formula, symmetry, system, functional, remark, result
BaBi2Zn, "I4/mmm, No. 139", "(101) surface, terminated by half a plane of Bi over Bi and Zn", r2SCAN+rVV10, -, work function 3.75 eV
BaIn5Rh2, "Immm, No. 71", "(100) surface, terminated by BaIn5Rh2 over BaIn5Rh2", DFT-r2SCAN, -, tensile surface stress averaged over directions 0.9 N/m
ordered Sc0.125Ga0.875N, "Cm, No. 8", "interstitial hydrogen atom (H_i), in the growth that favours it most", r2SCAN with HSE06 band edges, -, formation energy with Fermi level at valence band top (charge +1) -0.73 eV; formation energy with Fermi level at valence band top (charge -1) 5.19 eV
Zn2TiO4, P4322, "(110) surface, ending in half a plane of Zn over O, from the bulk band edges", DFT-HSE06, -, ionization potential 7.26 eV
alpha-quartz O2Si, -, boron incorporated on the silicon sublattice paired with magnesium incorporated on the silicon sublattice (B_Si–Mg_Si), DFT-HSE06, B_Si–Mg_Si(-3) may not be converged, binding energy (positive if they attract) (Fermi level at the conduction band's bottom) -1.86 eV
ordered Sb2Se2.25S0.75, "P-1, No. 2", "(012) surface, terminated by SeS over 4 Sb, from the bulk band edges", DFT-HSE06, -, ionization potential 5.59 eV
half-Heusler PtSnTi, -, "(111) surface, terminated by Sn over Pt and, on the other side, terminated by Ti over Pt", DFT-r2SCAN, -, mean surface energy 1.63 J/m²; empty surface states below conduction bottom 0.44 eV; mean tensile surface stress averaged over directions 0.1 N/m
MoTe2, P-6m2, "Nb on Mo's site, site 2h at 1/3 2/3 0.32, in the growth that favours it most", r2SCAN+rVV10 with HSE06 band edges, -, formation energy with Fermi level at valence band top (charge +1) 0.48 eV; formation energy with Fermi level at valence band top (charge 0) 0.29 eV; formation energy with Fermi level at valence band top (charge -1) 0.61 eV
monoclinic O2Zr, "P21/c, No. 14", calcium incorporated on the zirconium sublattice paired with calcium incorporated on the zirconium sublattice (Ca_Zr–Ca_Zr), DFT-r2SCAN, -, metastable transition level above valence band (-3/-4) 0.85 eV
ordered Ga0.5Al0.5N, "P3m1, No. 156", "(11-20) surface, terminated by GaAlN2 over GaAlN2, from the bulk band edges", DFT-r2SCAN, -, ionization potential 6.05 eV
CaZn5, "P6/mmm, No. 191", "(10-11) surface, terminated by Zn over Zn and Zn", DFT-r2SCAN, -, work function 4.26 eV
Ca4P2Te, "I-42d, No. 122", "(110) surface, terminated by half a plane of Ca over P, Ca, Te, Ca, P, 2 Ca and P, from the bulk band edges", DFT-HSE06, -, ionization potential 3.37 eV
In4PdRh3, "R-3m, No. 166", "(0001) surface, terminated by half a plane of Pd over In", DFT-r2SCAN, -, tensile surface stress averaged over directions 2.9 N/m
ordered Ga0.25Al0.75Sb, "P-43m, No. 215", antimony antisite on the aluminum site (Sb_Al), r2SCAN+rVV10 with HSE06 band edges, -, transition level above valence band (+2/+1) 0.48 eV; transition level below conduction band (+2/+1) 0.65 eV; transition level above valence band (+1/0) 0.85 eV; transition level below conduction band (+1/0) 0.27 eV
beta-Bi2O3, -, "(101) surface, terminated by Bi over O", DFT-r2SCAN, -, surface energy 0.37 J/m²
MgGa4O7, C2/c, "Mg on Ga's site, site 8f at 0.12 0.44 0.71", r2SCAN with HSE06 band edges, -, unpaired electrons (charge +1) 0.00; unpaired electrons (charge 0) 1; unpaired electrons (charge -1) 0.00
Ca2O16Ti7, "R-3, No. 148", "(02-21) surface, terminated by O over 3 O and Ti, from the bulk band edges", DFT-r2SCAN, -, electron affinity 3.96 eV
Zr3(AsO4)4(O2)2, P-1, "(010) surface, ending in O over O and O", DFT-r2SCAN, -, calculated gap at face 0.87 eV
Se3Si2TeY6, "C2/m, No. 12", "(001) surface, terminated by half a plane of Te over Y", r2SCAN+rVV10, -, work function 3.42 eV
N4TaTi3, "Pm-3m, No. 221", "neutral titanium vacancy (V_Ti), Ti-rich", DFT-r2SCAN, -, unrelaxed formation energy 2.78 eV; change of net moment 0.0 μB
Cu2HgSSe3Si, "Cm, No. 8", sulfur vacancy (V_S), r2SCAN with HSE06 band edges, -, transition level above valence band (+2/0) 0.09 eV; transition level below conduction band (+2/0) 0.99 eV
zircon-type HfO4Si, -, phosphorus incorporated on the silicon sublattice paired with yttrium incorporated on the hafnium sublattice (P_Si–Y_Hf), PBE0, some electrons of P_Si–Y_Hf(-4) may be the host's own; P_Si–Y_Hf(-4) may not be converged, transition level above valence band (-2/-4) 7.20 eV
AgBaLaSSe2, "Cmcm, No. 63", fluorine incorporated on the selenium sublattice (F_Se), DD-RSH-CAM, -, transition level above valence band (+1/0) 2.56 eV; transition level below conduction band (+1/0) 0.05 eV; transition level above valence band (0/-1) 2.58 eV; transition level below conduction band (0/-1) 0.03 eV
arsenopyrite-type RuSSb, -, "(100) surface, terminated by Sb over Ru", DFT-r2SCAN, -, surface energy 1.18 J/m²